Calculated properties

According to PBEsol, CdO<sub>4</sub>Sn<sub>2</sub>Zn (Pmm2) has a computed band gap of 1.20 eV.

According to PBEsol, ordered In<sub>0.5</sub>Al<sub>0.5</sub>Bi (R3m) ((0001) in-plane biaxial strain of +1.6%) has a computed band gap of 0.00 eV.